{"compound": "Sc2Ni2SnS", "space_group": "No. 160", "system": "-2% biaxial strain in the (0001) plane", "method": "PBEsol", "energy relative to the unstrained structure [meV atom⁻¹]": 9.201, "average of the two in-plane principal stresses (tension taken as positive) [GPa]": -4.331}